Computed values

Q: What does r2SCAN give for a (110) slab of tetragonal Co5 Hf4 Zr1 (space group P4/mmm, no. 123) (t_film = 4.4 Å) (remark: doubtful)?
A: The electronic density of states near the Fermi level (within about 0.2 eV) is 0.765 states/eV per atom and the largest single-site spin moment (m_max) is 0.918 μ_B.